Computed values

[r2SCAN+rVV10] InGaSbSe (P-3m1), orbitals: Ga In Sb Se: calculated offset of the lowest direct gap above the band gap Eg in a free-standing single layer = 0.00 eV, ionisation energy of a free-standing layer = 4.97 eV, ΔE_vac across an isolated layer = 0.00 eV, calculated band gap increase from bulk to freestanding monolayer = 0.19 eV, isolated-layer net areal moment density m/A = 0 μB per nm²
[r2SCAN+rVV10] ordered BiSbTe0.5Se2.5 (P-1): calculated offset of the lowest direct gap above the band gap Eg in a free-standing single layer = 0.01 eV, ionisation energy of a free-standing layer = 5.72 eV, ΔE_vac across an isolated layer = 0.00 eV, calculated band gap increase from bulk to freestanding monolayer = 0.54 eV, isolated-layer net areal moment density m/A = 0 μB per nm²
[r2SCAN+rVV10] GaSiSbSe (R3m): calculated offset of the lowest direct gap above the band gap Eg in a free-standing single layer = 0.09 eV, ionisation energy of a free-standing layer = 5.19 eV, ΔE_vac across an isolated layer = 0.08 eV, calculated band gap increase from bulk to freestanding monolayer = 0.62 eV, isolated-layer net areal moment density m/A = 0 μB per nm²